Q: What does r2SCAN+rVV10 give for rhombohedral ZnAlAsSe [R3m]?
A: The mean atomic volume is 22.5 Å³ per atom.

Task: estimate the an estimate of Ce³⁺'s light (r2SCAN+U ΔSCF and a learned potential's force constants) result for Ca2Si5N8 [Cc].
Answer: predicted Stokes shift ΔS of the Ce³⁺ activator 0.42 eV and estimated PL linewidth of each Ce(III) doublet component at T = 300 K 263 meV

Q: What does r²SCAN give for monoclinic AgTaTeO<sub>6</sub> [P2/c]?
A: The density ρ is 6.89 g/cm3 and the crystal binding energy relative to isolated atoms is 5.00 eV atom⁻¹.

Q: What does r²SCAN give for trigonal Ni<sub>6</sub>Zn<sub>2</sub>Ga<sub>3</sub>Al [P3m1]?
A: The bulk modulus B is 174 GPa.

Task: estimate the r²SCAN result for monoclinic ZnTeO<sub>4</sub> [P2<sub>1</sub>/c].
Answer: total magnetic moment per atom 0.00 μB per atom

Q: What does HSE06 give for LiHgGaF6 [P-31c]?
A: The theoretical E<sub>g</sub> (direct) is 4.77 eV and the theoretical SOC-corrected band gap is 4.65 eV.

Task: estimate the r2SCAN+U result for double perovskite La<sub>2</sub>MgSnO<sub>6</sub>.
Answer: density ρ 6.61 g/cm3 and decomposition energy (negative if stable) -13 meV atom⁻¹

Task: estimate the r²SCAN result for monoclinic Sr<sub>3</sub>Ag<sub>2</sub>As<sub>3</sub> [C2/c].
Answer: shear modulus 27 GPa and Young's modulus 69 GPa